Simulation summary

PBEsol gives tetragonal SnAlRe (#129) a mean atomic volume of 16.5 Å^3/atom.

PBEsol gives tetragonal AlScSi (#139) a lowest Γ-point phonon frequency excluding acoustic modes (imaginary reported as negative) of 146.2 cm-1, a phonon contribution to the basal-plane electrical resistivity at 300 K of 19.96 μΩ-cm, a phonon-limited resistivity along the c axis at 300 K of 20.89 μΩ-cm, a λ_e-ph of 0.341 and an electron mean free path at 300 K of 7.777 nm.

MACE-MPA-0 (machine-learned potential) predicts that triclinic ZnMg3Cd2S6 (#1) has an E_form of -1.06 eV/atom.

PBEsol gives LiBSe2 (I-42d) (remark: without LO-TO splitting) a highest optical phonon frequency at Γ of 613 cm-1.

PBEsol predicts that monoclinic Sn2Au4Sr3Ba (#5) has a DOS near E_F (about ±0.4 eV) of 0.373 states/eV per atom, a G_VRH of 22.24 GPa, an E_Hill of 58.52 GPa, a highest Γ-point phonon frequency of the simulation cell of 134.9 cm-1, an E_mix (ref. Ba2Au2Sn and Sr2Au2Sn, both Immm) of 5.347 meV per atom and a Poisson's ratio (Voigt–Reuss–Hill average) of 0.316.

r2SCAN gives monoclinic Au2RbK2CsP2 (#6) a calculated smallest direct gap of 1.182 eV.

SOGGA11-X gives rhombohedral Mg4GeSn (#166) a calculated electronic band gap of 1.62 eV.

HSE06 predicts that monoclinic Ga2O3 (-1.5% biaxial strain in the (010) plane) has a calculated electronic band gap of 4.25 eV. In the lab, unstrained Ga2O3 (β, C2/m) shows a band gap of 4.6 eV.

PBEsol predicts that Gd2S3-type Sc2O3 (#62) has a ⟨ε_∞⟩ of 5.686 and a mean long-wavelength refractive index of 2.385. In the lab, Sc2O3 (Ia-3) shows an electronic permittivity of 4 (from n squared). In the lab, Sc2O3 (phase not stated) shows a refractive index of 1.994 (at 589 nm, only one index listed).

AM05 predicts that orthorhombic PtIrRuTi (#47) has a DOS near E_F (about ±0.2 eV) of 0.771 states/eV per atom and an avg. Fermi velocity v_F of 4.444 10⁵ m/s.

HSE06 gives tetragonal Hf2Y2GeSi (#99) a calculated electronic band gap of 0.00 eV.

OFR2 predicts that WAs2 (C2/m) (+1% uniaxial strain along [010]) has a mean atomic volume of 17.0 Å^3/atom.

HISS predicts that rhombohedral Ga7P5Sb2 (#160) (on the lattice of In7P5Sb2) has a calculated electronic band gap of 0.00 eV.

MACE-MPA-0 (machine-learned potential) predicts that LaCuSi (I-4m2) has an E_form of -0.60 eV/atom.

PBEsol predicts that tetragonal Hg3MgS4 (#121) has a mean atomic volume of 24.7 Å^3/atom.

MS-PBEl predicts that BaHfAs2 (P63/mmc) has a mean atomic volume of 26.4 Å^3/atom.

MACE-MPA-0 (machine-learned potential) predicts that RbSeO4 (P-1) (on the lattice of KSeO4) has a lowest Γ-point phonon frequency excluding acoustic modes (imaginary reported as negative) of 32.71 cm-1.

rev-vdW-DF2 gives monoclinic Ca4Sr2TeSe4S (#5) (remark: doubtful) an average electron effective mass of 0.38 m₀.

r2SCAN gives L12-ordered CoNi3 (+0.8% biaxial strain in the (001) plane) (remark: doubtful: the cells may be in different spin or electronic states, so their differences needn't come from the stated change) a crystallographic density D_x of 9.212 g/cm3, an average distance from each atom to its closest neighbor of 2.455 Å, a shortest Co nearest-neighbour distance of 2.455 Å and an out-of-plane strain normal to (001) of -1.772 %.

r2SCAN gives InGaAl2P2Sb2 (P2) (remark: without LO-TO splitting) a highest optical phonon frequency at Γ of 378 cm-1.

r2SCAN+rVV10 predicts that rhombohedral LaLuO2 (#166) (remark: doubtful) has an avg. Fermi velocity v_F of 4.788 10⁵ m/s.

r2SCAN+rVV10 predicts that trigonal Al3InP3Sb (#156) has an average electron effective mass of 0.34 m₀.

PBEsol gives Ti3Mn2Fe (P4/mmm) (+1.5% biaxial strain in the (001) plane) (remark: without LO-TO splitting) a highest optical phonon frequency at Γ of 335 cm-1.

r2SCAN+SOC predicts that monoclinic Sr6SeSTe4 (#12) has an E_form of -2.14 eV/atom.

PBEsol gives monoclinic Pd2ScAl2 (#12) a DOS near E_F (about ±0.2 eV) of 0.396 states/eV per atom, a G_VRH of 54.97 GPa, an E_Hill of 142.8 GPa, a direction-averaged ω_p of 4.013 eV, a direction-averaged ρλ of 16.40 10⁻¹⁶ Ω m² and a Poisson's ratio (Voigt–Reuss–Hill average) of 0.298.

r2SCAN gives tetragonal Cd2MgBeTe4 (#111) (+1.6% biaxial strain in the (001) plane, other dimensions held) a static dielectric constant ε_0 of 9.8.

MACE-MPA-0 (machine-learned potential) gives trigonal Hf6CO2 (#162) a mean atomic volume of 15.7 Å^3/atom.

HSE06 predicts that La2IrAg (R3m) has a mean atomic volume of 29.6 Å^3/atom.

mBEEF predicts that Y3PdZn2 (P4/mmm) has a mean atomic volume of 22.3 Å^3/atom.

HSE06 predicts that trigonal Nb2SrCa2BaO9 (#164) has a mean atomic volume of 15.6 Å^3/atom.

HSE06 gives monoclinic Zn4CaO5 (#12) a mean atomic volume of 10.5 Å^3/atom.

PBEsol gives tetragonal ScY2CdC (#123) a lowest Γ-point phonon frequency excluding acoustic modes (imaginary reported as negative) of 86.86 cm-1.